DFT results

| Crystal | Case | Theory | Remark | Result |
|---|---|---|---|---|
| amorphous hydrogenated silicon carbonitride (a-SiCN:H) containing 39 at.% hydrogen (Si36N22C28H54 model) | reaction Si-CH3 + H2O → Si-OH + CH4 of one molecule with one Si-CH3 bond, product of attack on Si (linked to 2 N, 2 C) with C leaving (linked to 3 H, 1 Si, at 110°/110°/113° to the bond), for one representative linkage of 1.86 Å | r2SCAN+rVV10 | the glass is a bond-switching model | partial charge of the attacked silicon from Bader analysis 3.07 e; AIM charge on the oxygen atom from the reactant molecule -1.45 e |
| organosilicate glass (SiCOH) with two methyl groups to three Si (modelled as Si27C18O45H54) | reaction Si-CH3 + H2 → Si-H + CH4 of one molecule with one Si-CH3 bond, at one 1.83 Å bond picked as typical, with the attacked Si bonded to 3 O and 1 C, and the leaving C to 3 H and 1 Si at angles of 109°, 111° and 112° to the bond, with the molecule beside it, before it reacts | r2SCAN+rVV10 | the glass is a bond-switching model | partial charge of the attacked silicon from Bader analysis 3.16 e; q_Bader(leaving C) -0.78 e; atoms-in-molecules (AIM) net charge of the molecule's attacking hydrogen -0.02 e; Bader charge of the transferred hydrogen 0.02 e |
| non-crystalline SiC hydrogenated to 42 at.% H (cell formula Si40C44H60) | reaction Si-CH3 + H2O → Si-OH + CH4 of one molecule with one Si-CH3 bond, at one 1.88 Å bond picked as typical, with the attacked Si bonded to 1 H and 3 C, and the leaving C to 3 H and 1 Si at angles of 109°, 111° and 115° to the bond, with the molecule beside it, before it reacts | r2SCAN+rVV10 | the glass is a bond-switching model | partial charge of the attacked silicon from Bader analysis 2.74 e; q_Bader(leaving C) -0.70 e; AIM charge on the oxygen atom from the reactant molecule -1.23 e; Bader charge of the transferred hydrogen 0.59 e |
| amorphous SiO2 of ordinary density, built by bond switching | reaction Si-O + NH3 → Si-NH2 + H-O of one molecule with one Si-O bond, at one 1.63 Å bond picked for a low transition state, with the attacked Si bonded to 4 O, and the leaving O to 2 Si at an angle of 133° to the bond, with the molecule beside it, before it reacts | r2SCAN+rVV10 | the glass is a bond-switching model; other bonds change too | partial charge of the attacked silicon from Bader analysis 3.26 e; q_Bader(leaving O) -1.63 e; AIM charge on the nitrogen atom from the reactant molecule -1.27 e; Bader charge of the transferred hydrogen 0.44 e |